DFT results

| Compound | System | Theory | Remark | Result |
|---|---|---|---|---|
| InGaZnO4 (amorphous, low density, 5.53 g/cm³) | O vacancy (charge +1; the missing O was bonded to 1 In, 1 Ga and 1 Zn; nearest metals Ga at 1.9 Å, In at 2.1 Å, Zn at 2.7 Å, Zn at 2.8 Å and Zn at 3.4 Å) | r2SCAN | not checked against measurements; a learned potential made the glass; it may ionize in a larger cell; this form is never the stable one in HSE06 | standard deviation of the full EPR spectrum due to In, Ga and H hyperfine splittings 106.0 mT; standard deviation of the full EPR spectrum due to In, Ga and H hyperfine splittings excluding the largest-contributing nucleus 43.0 mT; fractional spin participation ratio in a supercell of approximately 170 atoms 0.063 |
| amorphous In-Ga-Zn oxide (In:Ga:Zn = 1:3:6) | O vacancy (charge +1; the missing O was bonded to 1 Ga and 3 Zn; nearest metals Zn at 1.7 Å, Zn at 1.7 Å, Zn at 2.5 Å, Ga at 2.8 Å and Zn at 3.1 Å) | HSE06 on r²SCAN geometries | not checked against measurements; a learned potential made the glass; this form is never the stable one in HSE06 | standard deviation of the full EPR spectrum due to In, Ga and H hyperfine splittings 4.5 mT; standard deviation of the full EPR spectrum due to In, Ga and H hyperfine splittings excluding the largest-contributing nucleus 3.5 mT; fractional spin participation ratio in a supercell of approximately 150 atoms 0.045 |
| amorphous Ga2O3 | O vacancy (charge +1; the missing O was bonded to 3 Ga; nearest metals Ga at 1.7 Å, Ga at 2.0 Å, Ga at 2.3 Å, Ga at 3.1 Å and Ga at 3.6 Å) | LAK on r²SCAN geometries | not checked against measurements; a learned potential made the glass; this form is never the stable one in HSE06 | standard deviation of the full EPR spectrum due to In, Ga and H hyperfine splittings 79.3 mT; standard deviation of the full EPR spectrum due to In, Ga and H hyperfine splittings excluding the largest-contributing nucleus 10.4 mT; fractional spin participation ratio in a supercell of approximately 180 atoms 0.035 |
| amorphous indium gallium zinc oxide with an atomic ratio of In:Ga:Zn = 1:3:2 | O vacancy (charge +1; the missing O was bonded to 2 Ga and 1 Zn; nearest metals Ga at 1.6 Å, Zn at 1.9 Å, Ga at 2.5 Å, Ga at 3.0 Å and In at 3.5 Å) | HSE06 on r²SCAN geometries | not checked against measurements; a learned potential made the glass; it may ionize in a larger cell; this form is never the stable one in HSE06 | standard deviation of the full EPR spectrum due to In, Ga and H hyperfine splittings 116.5 mT; standard deviation of the full EPR spectrum due to In, Ga and H hyperfine splittings excluding the largest-contributing nucleus 36.0 mT; fractional spin participation ratio in a supercell of approximately 170 atoms 0.028 |
| a-GaZnO (Ga:Zn = 1:1) | interstitial H (charge 0; as H on metal; nearest metals Zn at 1.8 Å, Zn at 1.9 Å, Zn at 3.0 Å, Ga at 3.2 Å and Zn at 3.3 Å) | r2SCAN | not checked against measurements; a learned potential made the glass; the structure isn't a minimum in HSE06; this form is never the stable one in HSE06 | standard deviation of the full EPR spectrum due to In, Ga and H hyperfine splittings 13.2 mT; standard deviation of the full EPR spectrum due to In, Ga and H hyperfine splittings excluding the largest-contributing nucleus 1.2 mT; fractional spin participation ratio in a supercell of approximately 160 atoms 0.053 |
| amorphous indium gallium zinc oxide with an atomic ratio of In:Ga:Zn = 5:1:6 | O vacancy (charge +1) | HSE06 on r²SCAN geometries | not checked against measurements; a learned potential made the glass; such forms are almost never the stable ones; most sites may ionize in a larger cell | average overall EPR linewidth (standard deviation) from In, Ga and H hyperfine interactions for 19 sites 195.2 mT; σ of the entire EPR pattern (In, Ga and H hfs), min of 19 sites 16.1 mT; square root of the second central moment of the full In, Ga and H EPR hyperfine pattern, maximum over 19 sites 489.1 mT; 1σ spread of ΔB_rms for the full ESR pattern from In, Ga and H hyperfine splittings (19 sites) 145.9 mT |
| amorphous indium gallium zinc oxide with an atomic ratio of In:Ga:Zn = 3:1:2 | interstitial H (charge 0; as H on metal; nearest metals Zn at 1.7 Å, Zn at 1.9 Å, Zn at 2.7 Å, In at 3.0 Å and Zn at 3.1 Å) | HSE06 on r²SCAN geometries | not checked against measurements; a learned potential made the glass; the structure isn't a minimum in HSE06; this form is never the stable one in HSE06 | standard deviation of the full EPR spectrum due to In, Ga and H hyperfine splittings 17.7 mT; standard deviation of the full EPR spectrum due to In, Ga and H hyperfine splittings excluding the largest-contributing nucleus 6.7 mT; fractional spin participation ratio in a supercell of approximately 170 atoms 0.036 |
| amorphous indium gallium zinc oxide with an atomic ratio of In:Ga:Zn = 10:1:1 | O vacancy (charge +1; the missing O was bonded to 3 In and 1 Ga; nearest metals Ga at 1.9 Å, In at 2.3 Å, In at 2.5 Å, In at 2.8 Å and In at 3.5 Å) | r2SCAN | not checked against measurements; a learned potential made the glass; this form is never the stable one in HSE06 | standard deviation of the full EPR spectrum due to In, Ga and H hyperfine splittings 59.3 mT; standard deviation of the full EPR spectrum due to In, Ga and H hyperfine splittings excluding the largest-contributing nucleus 28.1 mT; fractional spin participation ratio in a supercell of approximately 180 atoms 0.053 |
| a-GaZnO (Ga:Zn = 1:2) | O vacancy holding one H (charge 0; as H on metal; the missing O was bonded to 4 Zn; nearest metals Zn at 1.7 Å, Zn at 2.0 Å, Zn at 2.3 Å, Zn at 2.7 Å and Zn at 3.2 Å) | HSE06 on r²SCAN geometries | not checked against measurements; a learned potential made the glass; it may ionize in a larger cell; this form is never the stable one in HSE06 | standard deviation of the full EPR spectrum due to In, Ga and H hyperfine splittings 114.9 mT; standard deviation of the full EPR spectrum due to In, Ga and H hyperfine splittings excluding the largest-contributing nucleus 1.0 mT; fractional spin participation ratio in a supercell of approximately 160 atoms 0.029 |